Task: estimate the LDA result for TiO2 (anatase) ((101) film coherently strained by 0% in plane, I41/amd, crystal frame of undistorted anatase) (remark: the same calculation in r2SCAN+rVV10 missed its lab check; r2SCAN+rVV10 missed a lab check of how strain shifts anatase's soft mode).
Answer: soft-mode frequency along a 240 cm-1, soft-mode frequency along b 240 cm-1, soft-mode frequency along c 347 cm-1, soft-mode share of the ionic permittivity along a 0.76, soft-mode share of the ionic permittivity along b 0.76 and soft-mode share of the ionic permittivity along c 1

Q: What does GGA-PBEsol give for a perovskite cell of 4 SrTiO3 units with 1 of its strontium atoms replaced by barium ((001) film at -2% biaxial strain, space group Cmm2, pseudocubic axes a ≤ b) (remark: the same calculation in r2SCAN+rVV10 missed its lab check; for one orientation of the dopants; the cell is polar, so this may be a frozen ferroelectric's response; r2SCAN+rVV10 missed a lab check of how strain shifts anatase's soft mode; omits the quantum motion that keeps real SrTiO3 non-polar)?
A: The soft-mode frequency along a is 142 cm-1, the soft-mode frequency along b is 58 cm-1, the soft-mode frequency along c is 60 cm-1, the soft-mode share of the ionic permittivity along a is 0.12, the soft-mode share of the ionic permittivity along b is 0.30 and the soft-mode share of the ionic permittivity along c is 0.36.

Task: estimate the LDA result for anatase-type TiO2 with Ti-site co-doping by 2 Ga and 1 W per 8 formula units (energetically most favorable arrangement found, no external stress, Cm space group, axes of the anatase parent cell with a ≤ b) (remark: the same calculation in r2SCAN+rVV10 missed its lab check).
Answer: soft-mode frequency along a 263 cm-1, soft-mode frequency along b 155 cm-1, soft-mode frequency along c 322 cm-1, soft-mode share of the ionic permittivity along a 0.44, soft-mode share of the ionic permittivity along b 0.16 and soft-mode share of the ionic permittivity along c 0.21

Task: estimate the r2SCAN+rVV10 result for perovskite BaTiO3 with 1 Al and 1 Ta both substituting for Ti per 8 formula units (zero-stress geometry with Cm symmetry, lowest-energy atomic arrangement found, axes chosen so that apc ≤ bpc ≤ cpc) (remark: this method missed its lab check; the cell is polar, so this may be a frozen ferroelectric's response).
Answer: soft-mode frequency along a 149 cm-1, soft-mode frequency along b 149 cm-1, soft-mode frequency along c 182 cm-1, soft-mode share of the ionic permittivity along a 0.15, soft-mode share of the ionic permittivity along b 0.15 and soft-mode share of the ionic permittivity along c 0.13

Task: estimate the r2SCAN+rVV10 result for B-doped anatase TiO2 with 2 B substituting for Ti and 1 oxygen vacancy per 8 formula units (most stable configuration found, fully relaxed cell, P1 symmetry, ideal anatase axes with a ≤ b) (remark: this method missed its lab check; the anatase cell is probably only metastable).
Answer: soft-mode frequency along a 113 cm-1, soft-mode frequency along b 284 cm-1, soft-mode frequency along c 445 cm-1, soft-mode share of the ionic permittivity along a 0.11, soft-mode share of the ionic permittivity along b 0.13 and soft-mode share of the ionic permittivity along c 0.15

Task: estimate the LDA result for GdScO3 perovskite ((001) epitaxial film at a biaxial misfit strain of +1%, P21/m phase, pseudocubic axes chosen so that a ≤ b) (remark: the same calculation in r2SCAN+rVV10 missed its lab check; r2SCAN+rVV10 missed a lab check of how strain shifts anatase's soft mode).
Answer: soft-mode frequency along a 172 cm-1, soft-mode frequency along b 134 cm-1, soft-mode frequency along c 172 cm-1, soft-mode share of the ionic permittivity along a 0.30, soft-mode share of the ionic permittivity along b 0.55 and soft-mode share of the ionic permittivity along c 0.25

Task: estimate the LDA result for (Al, P) co-doped rutile TiO2 with 1 Al and 1 P on Ti sites in 8 formula units (lowest in energy of the arrangements tried, relaxed to σij = 0, P1 space group, indexed on the ideal rutile cell with a ≤ b) (remark: the same calculation in r2SCAN+rVV10 missed its lab check; the cell is polar, so this may be a frozen ferroelectric's response; undoped rutile TiO2 comes out much too soft).
Answer: soft-mode frequency along a 103 cm-1, soft-mode frequency along b 137 cm-1, soft-mode frequency along c 153 cm-1, soft-mode share of the ionic permittivity along a 0.11, soft-mode share of the ionic permittivity along b 0.13 and soft-mode share of the ionic permittivity along c 0.20

Task: estimate the GGA-PBEsol result for rs-MgO (16-f.u. supercell, 1 Mg replaced with Be) (Cm phase, (001) film biaxially strained by +1%, pseudocubic setting with a ≤ b) (remark: the same calculation in r2SCAN+rVV10 missed its lab check; r2SCAN+rVV10 missed a lab check of how strain shifts anatase's soft mode).
Answer: soft-mode frequency along a 357 cm-1, soft-mode frequency along b 357 cm-1, soft-mode frequency along c 392 cm-1, soft-mode share of the ionic permittivity along a 0.14, soft-mode share of the ionic permittivity along b 0.14 and soft-mode share of the ionic permittivity along c 0.12